DFT results

Within DD-r2SCAN, the V_In-Zn_In complex in c-indium oxide (In sites: CN = 6 to O, d_avg = 2.18 Å, and CN = 6 to O, d_avg = 2.19 Å, M = 0 μB (q = -2), 1 μB (q = -3), metastable at q = -2) (remark: one charge is never the lowest (negative U); a lower electronic state was found; the pair isn't bound at some charges; one vibration describes it poorly; such values missed their lab check) is found to have a Huang–Rhys S of the final charge state -2 after a vertical transition at the geometry of charge state -3 of 46, a ħω_eff, charge state q = -2, along the -2/-3 configuration coordinate of 59 meV and a ħω_eff, charge state q = -3, along the -2/-3 configuration coordinate of 33 meV.